First-principles data

crystal & case & theory & remark & log10 of the rate of crossing the barrier in s⁻¹ (from the gas at 1 Torr, per free site, 25 °C) & log10 of the rate of crossing the barrier in s⁻¹ (from the gas at 1 Torr, per free site, 250 °C) & log10 of the rate of crossing the barrier in s⁻¹ (from the gas at 1 Torr, per free site, 600 °C) & log10 of the rate constant of crossing the barrier in s⁻¹ (from the adsorbed state, 25 °C) & log10 of the rate constant of crossing the barrier in s⁻¹ (from the adsorbed state, 250 °C) & log10 of the rate constant of crossing the barrier in s⁻¹ (from the adsorbed state, 600 °C) \\
\hline
Ge(110) with a single fluorine atom chemisorbed on each first-layer germanium atom & etch step (*Ge)(*GeF)2GeF + H2O(g) → (*Ge)(*GeF)2Ge(OH) + HF(g) (H2O replacing F), 1.36 nm² surface cell & transition-state theory on rev-vdW-DF2//r2SCAN+rVV10 & r2SCAN+rVV10 missed its lab check on barriers; the products lie above the transition state; this method's largest rise lies between other states & 4.4 & 3.0 & 2.3 & 7.2 & 9.1 & 10.1 \\